Relaxed structures from a DFT study of Cu on Zn's site next to interstitial H in ZnO (P63mc)

They can include metastable forms and reference structures, such as a clean host or a free molecule. Learned potentials proposed many of the starting structures, and made any amorphous part.

A periodic cell (CuHO70Zn69), relaxed in HSE06:
141
Lattice="0 11.2078 -5.2115 8.0885 -8.4059 -5.2115 -8.0885 -8.4059 -5.2115" pbc="T T T"
O -0.007 -9.349 -13.65
O -0.015 -3.726 -13.635
Zn 0.032 -7.454 -13.059
Zn 1.614 -4.698 -13.068
Zn -1.621 -4.669 -13.014
Zn -3.241 -1.869 -13.02
Zn -0.006 -1.861 -13.018
Zn 3.228 -1.859 -13.021
O -0.005 -7.477 -11.066
O 3.234 -7.476 -11.068
O 1.613 -4.669 -11.066
O -4.699 0.819 -11.069
O -1.574 0.926 -11.053
O 1.62 0.927 -11.057
O 4.823 0.924 -11.059
O -0.022 -13.051 -11.046
O -1.627 -10.267 -11.046
O 1.61 -10.274 -11.041
O -3.238 -7.472 -11.048
O -1.616 -4.681 -11.041
O -3.227 -1.897 -11.045
O -0.003 -1.87 -11.041
O 3.226 -1.869 -11.044
Cu -5.801 2.256 -10.62
Zn 1.616 -6.539 -10.455
Zn -0.041 -14.915 -10.39
Zn -1.633 -12.129 -10.414
Zn 1.607 -12.142 -10.42
Zn -0.005 -9.333 -10.428
Zn -1.611 -6.549 -10.425
Zn -3.23 -3.754 -10.415
Zn 0.004 -3.742 -10.43
Zn 3.223 -3.743 -10.437
Zn -4.852 -0.984 -10.391
Zn -1.624 -0.94 -10.422
Zn 1.61 -0.936 -10.42
Zn 4.839 -0.942 -10.421
Zn -3.159 1.874 -10.41
Zn 0.021 1.873 -10.422
Zn 3.215 1.871 -10.425
Zn 6.353 1.918 -10.388
O 3.23 -9.337 -8.452
O 1.616 -6.538 -8.464
O 4.849 -6.537 -8.452
O 3.234 -3.736 -8.453
O -6.473 1.868 -8.467
O -1.628 -12.139 -8.437
O 1.611 -12.141 -8.441
O -3.234 -9.334 -8.446
O -0.003 -9.337 -8.448
O -4.849 -6.533 -8.446
O -1.616 -6.539 -8.445
O -6.477 -3.74 -8.443
O -3.234 -3.738 -8.438
O 0 -3.735 -8.445
O 6.468 -3.735 -8.446
O -4.856 -0.952 -8.424
O -1.616 -0.936 -8.441
O 1.616 -0.933 -8.439
O 4.851 -0.934 -8.445
O -3.22 1.865 -8.437
O 0.007 1.868 -8.443
O 3.237 1.867 -8.447
O 6.462 1.867 -8.44
O -4.847 4.686 -8.434
O -1.615 4.666 -8.447
O 1.619 4.666 -8.448
O 4.851 4.668 -8.447
Zn -4.881 0.946 -7.859
Zn -4.843 -10.284 -7.819
Zn -1.618 -10.27 -7.818
Zn 1.613 -10.272 -7.826
Zn 4.84 -10.271 -7.828
Zn -3.235 -7.469 -7.815
Zn 0.004 -7.47 -7.826
Zn 3.229 -7.469 -7.83
Zn -4.854 -4.666 -7.815
Zn -1.616 -4.673 -7.822
Zn 1.618 -4.675 -7.834
Zn 4.848 -4.67 -7.827
Zn -6.474 -1.873 -7.801
Zn -3.232 -1.87 -7.812
Zn 0 -1.871 -7.818
Zn 3.233 -1.872 -7.824
Zn 6.461 -1.871 -7.806
Zn -1.611 0.93 -7.814
Zn 1.621 0.934 -7.817
Zn 4.849 0.928 -7.808
Zn -3.241 3.732 -7.822
Zn 0.001 3.735 -7.819
Zn 3.237 3.734 -7.819
Zn -1.626 6.529 -7.825
Zn 1.621 6.531 -7.822
O -6.491 -7.278 -5.857
O 1.62 -4.672 -5.85
O -0.172 9.237 -5.876
O -3.211 -7.456 -5.836
O 0.013 -7.47 -5.844
O 3.235 -7.473 -5.847
O 6.454 -7.465 -5.842
O -1.613 -4.663 -5.84
O 4.848 -4.664 -5.847
O -4.839 -4.623 -5.84
O -3.23 -1.855 -5.834
O 0.002 -1.865 -5.83
O 3.235 -1.866 -5.843
O -1.614 0.939 -5.837
O 1.619 0.938 -5.838
O -3.246 3.727 -5.842
O -0.003 3.736 -5.841
O 3.237 3.73 -5.841
O -1.645 6.511 -5.846
O 1.613 6.519 -5.841
H 0.606 9.683 -5.497
Zn -4.809 -6.47 -5.196
Zn -1.595 -6.529 -5.214
Zn 1.623 -6.535 -5.216
Zn 4.836 -6.521 -5.212
Zn -3.22 -3.715 -5.209
Zn 0.007 -3.741 -5.226
Zn 3.232 -3.733 -5.22
Zn -4.859 -0.927 -5.224
Zn -1.619 -0.923 -5.22
Zn 1.625 -0.928 -5.222
Zn 4.848 -0.93 -5.209
Zn -3.248 1.858 -5.225
Zn 0 1.87 -5.214
Zn 3.239 1.867 -5.209
Zn -1.634 4.642 -5.211
Zn 1.621 4.646 -5.207
Zn -0.02 7.34 -5.174
O -3.235 -3.733 -3.229
O -0.002 -3.747 -3.238
O 3.23 -3.745 -3.244
O -1.625 -0.929 -3.233
O 1.619 -0.932 -3.235
O -0.008 1.871 -3.24
Zn -0.001 -1.87 -2.702
Zn -1.623 0.944 -2.613
Zn 1.615 0.949 -2.606
Zn -0.006 3.735 -2.596

A periodic cell (CuHO70Zn69, charge +1, net moment 1 μB), relaxed in HSE06:
141
Lattice="0 11.2078 -5.2115 8.0885 -8.4059 -5.2115 -8.0885 -8.4059 -5.2115" pbc="T T T"
O 0.006 -9.335 -13.672
O -0.004 -3.734 -13.651
Zn 0.026 -7.457 -13.09
Zn -1.62 -4.663 -13.02
Zn 1.617 -4.641 -13.031
Zn -3.227 -1.873 -13.032
Zn 0.001 -1.86 -13.024
Zn 3.231 -1.853 -13.021
O -0.005 -13.062 -11.057
O -1.615 -10.261 -11.052
O 1.614 -10.262 -11.06
O 0.022 -7.457 -11.116
O 3.228 -7.469 -11.076
O -1.607 -4.677 -11.05
O 1.618 -4.679 -11.07
O -3.224 -1.878 -11.054
O 3.222 -1.878 -11.051
O -1.56 0.91 -11.07
O 1.619 0.921 -11.064
O 4.806 0.914 -11.068
O -3.225 -7.473 -11.044
O 0.008 -1.88 -11.05
O -4.763 0.89 -11.016
Zn -0.042 -14.909 -10.404
Zn -1.621 -12.128 -10.429
Zn 1.606 -12.122 -10.426
Zn 0.004 -9.317 -10.446
Zn -1.597 -6.545 -10.438
Zn 1.621 -6.538 -10.423
Zn -3.223 -3.747 -10.43
Zn 0.007 -3.741 -10.419
Zn 3.229 -3.74 -10.423
Zn -4.846 -0.989 -10.408
Zn -1.604 -0.953 -10.421
Zn 1.614 -0.938 -10.414
Zn 4.831 -0.948 -10.421
Zn -3.099 1.864 -10.415
Zn 0.032 1.867 -10.419
Zn 3.205 1.866 -10.42
Zn 6.314 1.92 -10.402
Cu -5.856 2.226 -10.368
O -6.42 1.897 -8.585
O -1.616 -12.144 -8.451
O 1.616 -12.141 -8.452
O 0.005 -9.329 -8.469
O 3.228 -9.333 -8.46
O -1.611 -6.543 -8.457
O 1.618 -6.536 -8.453
O -6.476 -3.734 -8.459
O -3.227 -3.734 -8.454
O -3.22 1.865 -8.451
O 6.479 1.872 -8.456
O -4.846 4.679 -8.451
O -1.619 4.657 -8.458
O 4.855 4.667 -8.451
O -3.233 -9.343 -8.431
O -4.852 -6.535 -8.433
O 4.846 -6.534 -8.449
O 0.006 -3.734 -8.44
O 3.235 -3.731 -8.445
O 6.469 -3.73 -8.449
O -4.852 -0.942 -8.443
O -1.608 -0.934 -8.442
O 1.621 -0.933 -8.434
O 4.856 -0.932 -8.445
O 0.012 1.864 -8.442
O 3.244 1.863 -8.442
O 1.62 4.661 -8.448
Zn -4.835 -10.291 -7.825
Zn -1.597 -10.277 -7.839
Zn 1.614 -10.271 -7.831
Zn 4.833 -10.275 -7.835
Zn -3.226 -7.468 -7.828
Zn 0.005 -7.472 -7.82
Zn 3.232 -7.472 -7.82
Zn -4.85 -4.653 -7.84
Zn -1.613 -4.674 -7.833
Zn 1.623 -4.67 -7.819
Zn 4.85 -4.665 -7.822
Zn -6.468 -1.875 -7.816
Zn -3.224 -1.871 -7.824
Zn 0.008 -1.869 -7.806
Zn 3.237 -1.867 -7.81
Zn 6.467 -1.865 -7.813
Zn -4.828 0.918 -7.826
Zn -1.599 0.93 -7.81
Zn 1.627 0.931 -7.803
Zn 4.857 0.929 -7.807
Zn -3.233 3.734 -7.818
Zn 0 3.732 -7.823
Zn 3.239 3.731 -7.822
Zn -1.634 6.522 -7.838
Zn 1.618 6.525 -7.834
O -4.846 -4.606 -5.862
O -1.663 6.496 -5.858
O -0.212 9.213 -5.893
O -3.249 -7.48 -5.838
O 0.001 -7.477 -5.843
O 3.235 -7.477 -5.841
O 6.463 -7.466 -5.846
O -6.462 -7.367 -5.806
O -1.623 -4.675 -5.85
O 1.623 -4.675 -5.839
O 4.853 -4.661 -5.842
O 0.008 -1.866 -5.815
O 3.237 -1.864 -5.825
O -3.231 -1.847 -5.848
O -1.615 0.944 -5.835
O 1.624 0.933 -5.82
O -3.254 3.721 -5.846
O -0.004 3.734 -5.842
O 3.244 3.729 -5.842
O 1.618 6.527 -5.85
H 0.535 9.636 -5.462
Zn -1.609 -6.538 -5.222
Zn 1.618 -6.542 -5.215
Zn 4.836 -6.519 -5.216
Zn -4.786 -6.416 -5.203
Zn 0 -3.752 -5.233
Zn -3.217 -3.704 -5.222
Zn 3.235 -3.735 -5.213
Zn -4.858 -0.929 -5.224
Zn -1.62 -0.921 -5.225
Zn 1.628 -0.93 -5.199
Zn 4.857 -0.932 -5.205
Zn -3.244 1.86 -5.215
Zn 0.004 1.87 -5.21
Zn 3.248 1.867 -5.208
Zn -1.64 4.632 -5.213
Zn 1.624 4.645 -5.224
Zn -0.038 7.302 -5.194
O -0.006 -3.755 -3.244
O -3.238 -3.735 -3.245
O 3.235 -3.739 -3.226
O -1.632 -0.928 -3.238
O 1.623 -0.932 -3.184
O -0.002 1.87 -3.225
Zn -0.018 -1.881 -2.725
Zn -1.628 0.943 -2.618
Zn 1.613 0.957 -2.615
Zn -0.003 3.745 -2.61
